HSE06 predicts that an Os(Al) center in alpha-alumina in R-3c (charge 0, spin 1/2, about C3 symmetry, nucleus: Os with 6 O at 2.02 to 2.04 Å, part of the defect and with the most spin) (remark: transition-metal guests' couplings missed their lab check; the orbital term is left out, and may be large; the isotropic part lacks core polarization; in a test radical the isotropic part was over 25% off the all-electron value) has a b(¹⁸⁹Os) (with A∥ = a + 2b) of 79.9 MHz.